DFT results

r2SCAN on PBEsol geometries predicts that randomly distributed substitutional Ti on Sc sites in scandium trialuminide [Pm-3m] (Sc-site fraction 12%, overall site fraction 2.9/100) has an estimated relative weight of Sc states in the Fermi-level PDOS of 59 %, an estimated relative weight of Al states in the Fermi-level PDOS of 26 % and an estimated relative weight of Ti states in the Fermi-level PDOS of 14 %.
r2SCAN on PBEsol geometries gives randomly placed Cl atoms on Si sites in TiSi2 [Fddd] (11.9 per 100 lattice sites, or 18% of the Si sites) an estimated relative weight of Ti states in the Fermi-level PDOS of 79 %, an estimated relative weight of Si states in the Fermi-level PDOS of 17 % and an estimated relative weight of Cl states in the Fermi-level PDOS of 5 %.
DFT-PBEsol predicts that randomly distributed N interstitials in cobalt monosilicide [P2_13] (3.1 per 100 host sites, ferromagnetic initial configuration) has an estimated relative weight of Co states in the Fermi-level PDOS of 93 %, an estimated relative weight of Si states in the Fermi-level PDOS of 5 % and an estimated relative weight of N states in the Fermi-level PDOS of 2 %.
r2SCAN on PBEsol geometries gives randomly distributed substitutional In on Rh sites in rhodium [Fm-3m] (concentration of 12.0 per 100 host sites) an estimated relative weight of Rh states in the Fermi-level PDOS of 98 % and an estimated relative weight of In states in the Fermi-level PDOS of 2 %.
r2SCAN on PBEsol geometries predicts that randomly distributed substitutional Ir on Ni sites in nickel monoaluminide [Pm-3m] (Ni-site fraction 6%, overall site fraction 2.8/100) has an estimated relative weight of Ni states in the Fermi-level PDOS of 86 %, an estimated relative weight of Al states in the Fermi-level PDOS of 8 % and an estimated relative weight of Ir states in the Fermi-level PDOS of 6 %.
r2SCAN on PBEsol geometries gives randomly distributed substitutional Ga on W sites in tungsten [Im-3m] (concentration of 12.0 per 100 host sites) an estimated relative weight of W states in the Fermi-level PDOS of 96 % and an estimated relative weight of Ga states in the Fermi-level PDOS of 4 %.
r2SCAN on PBEsol geometries gives randomly distributed substitutional Zr on Ru sites in ruthenium [P6_3/mmc] (concentration of 6.2 per 100 host sites) an estimated relative weight of Ru states in the Fermi-level PDOS of 97 % and an estimated relative weight of Zr states in the Fermi-level PDOS of 3 %.
r2SCAN on PBEsol geometries predicts that randomly distributed substitutional S on Al sites in copper dialuminide [I4/mcm] (Al-site fraction 9%, overall site fraction 6.2/100) (remark: many defects may have changed form on relaxing) has an estimated relative weight of Cu states in the Fermi-level PDOS of 53 %, an estimated relative weight of Al states in the Fermi-level PDOS of 40 % and an estimated relative weight of S states in the Fermi-level PDOS of 7 %.
r2SCAN on PBEsol geometries gives randomly distributed substitutional Re on Ir sites in iridium [Fm-3m] (concentration of 2.9 per 100 host sites) an estimated relative weight of Ir states in the Fermi-level PDOS of 98 % and an estimated relative weight of Re states in the Fermi-level PDOS of 2 %.
r2SCAN on PBEsol geometries predicts that randomly distributed substitutional S on Si sites in cobalt disilicide [Fm-3m] (Si-site fraction 4%, overall site fraction 2.9/100) has an estimated relative weight of Co states in the Fermi-level PDOS of 77 %, an estimated relative weight of Si states in the Fermi-level PDOS of 21 % and an estimated relative weight of S states in the Fermi-level PDOS of 2 %.
r2SCAN on PBEsol geometries gives randomly distributed substitutional Ta on Cu sites in copper [Fm-3m] (concentration of 2.9 per 100 host sites) an estimated relative weight of Cu states in the Fermi-level PDOS of 86 % and an estimated relative weight of Ta states in the Fermi-level PDOS of 14 %.